Simulation summary

r2SCAN predicts that AcAs [Fm-3m, No. 225] has a volume per atom of 33.4 Å³ per atom.
r2SCAN gives V2CAs MAX phase a net spin moment of 0.00 Bohr magnetons per atom.